Computed values

bare Si(100) in the p(2×2) buckled-dimer reconstruction, surface Si atom (bonded to 3 Si, and to Nb of the adsorbate; 0.3 Å below the adsorbate-free surface's top heavy atom; one of 2 alike) beside reacted NbCl5 (split into Cl2Nb (on Si) and 3 × Cl (on Si)), coverage 0.85 per nm²; r2SCAN ΔSCF on r2SCAN+rVV10 geometries (remark: its lab check passed, but had no case like this; other products may be lower); Si 2p3/2 BE (vs. E_vac of the adsorbate-free surface, one-point calibration to experiment): 103.86 eV; Si 2p3/2 binding energy shift relative to the substrate peak: -0.38 eV; Si 2p3/2 CLS in the initial-state approximation, relative to the substrate peak: -0.29 eV; final-state contribution to the Si 2p3/2 core-level shift relative to the substrate peak: -0.09 eV